DFT results

| crystal | theory | remark | BDE(0 K) [eV] |
|---|---|---|---|
| vapor-phase elimination of atomic Cl from Ti(SiCl3)Cl3 to give Ti(SiCl3)Cl2 | ωB97M-V//ωB97X-D3(BJ) | not checked against measurements | 3.58 |